Simulation summary

| compound | system | method | remark | result |
|---|---|---|---|---|
| amorphous InGaO_x (In/Ga = 1/2) | In atom (with a share of the trapped electrons; neighbours O at 2.10, 2.10 and 2.14 Å; nearest metal Ga at 2.54 Å; 4.96 Å from the defect) at interstitial H (charge -1; as a hydroxyl; nearest metals Ga at 2.4 Å, Ga at 2.4 Å, Ga at 2.5 Å, In at 2.6 Å and Ga at 3.1 Å) | HSE06 ΔSCF on r2SCAN geometries | not checked against measurements; a learned potential made the glass; metals trap two of the electrons, and in HSE06 such forms are almost never as stable as charge +1; includes a lasting rearrangement of the glass; without the cell's charged background, about 0.2 eV higher per unit of positive charge | core-level In 3d binding-energy shift (relative to its element's mean in the defect-free film) -0.39 eV |
| V_O near the a-SiO2/β-Ga2O3(-201) interface | site with 2 Ga and 1 Si neighbors in amorphous SiO2, 0.4 Å away from interface 2 | HSE06 hybrid DFT | one site in one model; shallow levels aren't counted | stable charge with the Fermi level at the VBM of β-Ga2O3 2 e; stable charge with the Fermi level at the CBM of β-Ga2O3 0.00 e |